Task: estimate the DFT-r2SCAN result for Ca3Zn9In2 (space group Immm).
Answer: heat of formation -0.28 eV/atom

Task: estimate the r2SCAN+rVV10 result for KTaBr6 (space group F-43m).
Answer: calculated minimum direct band gap with spin-orbit coupling 1.84 eV

Task: estimate the DFT-r2SCAN result for MgTi (space group Pmmn).
Answer: smallest titanium–titanium separation d_min 2.81 Å and smallest magnesium–magnesium separation d_min 2.93 Å

Task: estimate the DFT-r2SCAN result for La2Au3ZnAl4 (space group P-4m2).
Answer: abs(C_Q) for Zn 14.6 MHz and highest Zn NQR frequency 4.38 MHz

Q: What does DFT-r2SCAN give for Zr3NbO (space group Pm-3m)?
A: The interband part of Im ε(ω) at a photon energy of 0.5 eV is 35, the interband part of Im ε(ω) at a photon energy of 0.75 eV is 50, the interband part of Im ε(ω) at a photon energy of 1 eV is 55, the interband part of Im ε(ω) at a photon energy of 1.25 eV is 46, the interband part of Im ε(ω) at a photon energy of 1.5 eV is 25 and the interband part of Im ε(ω) at a photon energy of 2 eV is 22.

Task: estimate the r2SCAN+U result for CuNiCrO4 (space group Imma).
Answer: mean Bader charge on copper atoms 1.18 e, mean Bader charge on nickel atoms 1.39 e, mean Bader charge on chromium atoms 1.95 e and mean Bader charge on oxygen atoms -1.13 e

Q: What does DFT-r2SCAN give for NdIrGe2 (space group Immm)?
A: The interband part of Im ε(ω) at a photon energy of 0.5 eV is 46, the interband part of Im ε(ω) at a photon energy of 0.75 eV is 27, the interband part of Im ε(ω) at a photon energy of 1 eV is 27, the interband part of Im ε(ω) at a photon energy of 1.25 eV is 18, the interband part of Im ε(ω) at a photon energy of 1.5 eV is 16 and the interband part of Im ε(ω) at a photon energy of 2 eV is 15.

Task: estimate the DFT-r2SCAN result for ScPd2Sb (space group I4/mmm).
Answer: perceptual lightness L* 79, a* coordinate in CIELAB color space 0.00, color parameter b* 5 and CIELAB chroma C* 5

Q: What does r2SCAN+U give for FeP4O11 (space group P-1)?
A: The magnetic Curie temperature is 0.67 K, the mean-field transition temperature T_MF is 1.9 K, the θ_CW is -2.0 K and the magnon bandwidth is 0.26 meV.

Q: What does DFT-r2SCAN give for Ca2Rh3Zn (space group R-3m)?
A: The atomic volume is 17.6 Å³/atom.

Task: estimate the DFT-r2SCAN result for Mn2IrSi (space group I-4m2).
Answer: ρ × λ (worst axis) 30.2 ×10⁻¹⁶ Ω m²

Q: What does r2SCAN shifted to the HSE06 gap give for wolframite-type InVO4 (space group P2/c)?
A: The E_onset (direct absorption, α = 1/μm) is 3.08 eV, the calculated onset–gap separation (E_onset − E_gap) is 0.04 eV, the E_onset (direct absorption, α = 10/μm) is 3.68 eV, the absorption coefficient at 589 nm from direct transitions is 0.00 per μm and the ideal solar cell efficiency for a 0.5 μm thick absorber with direct absorption only is 3.7 %.

Task: estimate the r2SCAN+U result for orthorhombic TbMnO3.
Answer: n(Tb 5d) per atom summed over filled states 1.2, mean energy of the filled terbium 5d states measured from the valence band edge -4.35 eV, n(Mn 3d) per atom summed over filled states 4.9, mean energy of the filled manganese 3d states measured from the valence band edge -4.24 eV, n(O 2p) per atom summed over filled states 5.0 and mean energy of the filled oxygen 2p states measured from the valence band edge -3.81 eV

Q: What does DFT-r2SCAN give for La2Y3Mg (space group P-1)?
A: The heat of formation is 0.01 eV/atom.

Q: What does r2SCAN+U give for PuSb4O12 (space group Im-3)?
A: The n(Pu 6d) per atom summed over filled states is 1.2, the mean energy of the filled plutonium 6d states measured from the valence band edge is -2.57 eV, the n(Pu 5f) per atom summed over filled states is 4.8, the mean energy of the filled plutonium 5f states measured from the valence band edge is -0.93 eV, the n(Sb 5s) per atom summed over filled states is 0.7 and the mean energy of the filled antimony 5s states measured from the valence band edge is -7.90 eV.

Task: estimate the DFT-r2SCAN result for Mg5In4Bi (space group P4/mmm).
Answer: indium 5s density of states at the Fermi energy per eV per indium atom 0.12, indium 5p density of states at the Fermi energy per eV per indium atom 0.45, bismuth 6s density of states at the Fermi energy per eV per bismuth atom 0.021 and bismuth 6p density of states at the Fermi energy per eV per bismuth atom 0.71

Task: estimate the r2SCAN shifted to the HSE06 gap result for KCrUO6(NO3) (space group P21/c).
Answer: refractive index for 589 nm light polarised at an angle of 21° to the a-axis 1.88, refractive index at 589 nm for light polarized along b 1.90 and index of refraction at 589 nm for light polarized 14° from the c-axis 1.93

Task: estimate the DFT-HSE06 result for MgGaAlO4 (space group P4122).
Answer: calculated min. direct gap 5.60 eV and calculated energy gap including spin-orbit interaction 5.60 eV

Task: estimate the DFT-r2SCAN result for Hf4GaC2Bi (space group P-6m2).
Answer: reflectivity for light of wavelength 450 nm 45 %, reflectivity for light of wavelength 550 nm 52 %, reflectivity for light of wavelength 633 nm 54 % and reflectivity for light of wavelength 650 nm 56 %

Q: What does DFT-r2SCAN give for ZrPd4Au7 (space group P-1)?
A: The electronic density of states at the Fermi level N(E_F) is 0.36 per eV per atom.

Q: What does r2SCAN+rVV10 give for KAuSe (space group Cmcm)?
A: The electron effective mass m_e* along the c direction is 0.32 m_0, the conduction-band effective mass along b is 0.42 m_0 and the electron mass parallel to the a-axis is 0.91 m_0.

Task: estimate the DFT-HSE06 result for Na3Ag3CdBr8 (space group R-3m).
Answer: calculated band gap E_g 3.57 eV

Q: What does DFT-r2SCAN give for Ca2HfPt7As3 (space group I-4m2)?
A: The heat of formation is -0.99 eV/atom.

Task: estimate the DFT-HSE06 result for VOF3 (space group Pca21).
Answer: calculated min. direct gap 5.03 eV and calculated energy gap including spin-orbit interaction 5.03 eV

Task: estimate the DFT-r2SCAN result for NaRhBi (space group P4/nmm).
Answer: rhodium 4d density of states at the Fermi energy per eV per rhodium atom 1.02, bismuth 6s density of states at the Fermi energy per eV per bismuth atom 0.073 and bismuth 6p density of states at the Fermi energy per eV per bismuth atom 0.80

Task: estimate the DFT-r2SCAN result for TaZn12 (space group I4/mmm).
Answer: shear modulus 63.0 GPa, Young's modulus 160 GPa, Poisson's ratio 0.27, mass per unit volume 8.72 g/cm3, inverse volume compressibility 115 GPa and universal elastic anisotropy index 0.23

Q: What does DFT-r2SCAN give for Ba2Pd5P4 (space group Fmmm)?
A: The optical absorption per unit volume of a small spherical particle in water between 400 and 700 nm is 23 μm²/μm³ and the optical absorption per unit volume of a small spherical particle in water between 700 and 1350 nm is 9.0 μm²/μm³.

Q: What does r2SCAN+rVV10 give for Cs2BeGeTe4 (space group Fddd)?
A: The heat of formation is -0.69 eV/atom.

Task: estimate the DFT-r2SCAN result for Rh2GaAl8 (space group C2/m).
Answer: smallest aluminum–aluminum separation d_min 2.43 Å, distance between the nearest rhodium and aluminum atoms 2.52 Å and distance between the nearest gallium and aluminum atoms 2.61 Å

Q: What does DFT-r2SCAN give for Ti2Ir6B (space group P4/mmm)?
A: The main component V_zz of the EFG tensor at Ti is -0.14 ×10²¹ V/m², the EFG asymmetry parameter η at the Ti site is 0.00, the abs(C_Q) for Ti is 0.813 MHz, the highest Ti NQR frequency is 0.174 MHz and the main component V_zz of the EFG tensor at B is 0.00 ×10²¹ V/m².

Q: What does r2SCAN shifted to the HSE06 gap give for CeZnN2 (space group R-3m)?
A: The ordinary index n_o at 589 nm (E ⊥ c) is 2.82 and the refractive index for 589 nm light polarised parallel to the c-axis is 2.85.

Q: What does DFT-r2SCAN give for Ca3AuIn3Sn2 (space group P-62m)?
A: The real part of the relative permittivity at 633 nm is -3.3 and the absorptive part ε_2 of the complex permittivity for 633 nm light is 32.